{"compound": "GaAlSrTe4", "space_group": "I222", "method": "SevenNet-0 (machine-learned potential)", "formation energy [eV per atom]": -0.82}